Calculated properties

alpha-quartz SiO2 (space group P3221)
functional: r²SCAN
static dielectric constant κ: 4.5
expt.: static permittivity = 4.6 (quartz, 298 K, at 1 MHz)

Ba2SiGeO6 (space group P21)
functional: PBEsol
crystallographic density D_x: 4.811 g cm⁻³
mean nearest-neighbour (NN) spacing: 1.861 Å
lattice constant a: 4.567 Å
cell length b: 12.64 Å
c-axis lattice parameter: 5.636 Å
conventional-cell β: 90.18 °

A15 V3Ga, [110]–[001] shear strain: +3.6%
functional: HSE06
remark: doubtful: the cell isn't fully relaxed
lowest zone-centre optic mode frequency (negative when imaginary): -75.92 cm⁻¹

Ba2SrO3 (space group P-3m1)
functional: EV93
theoretical min. direct gap: 2.830 eV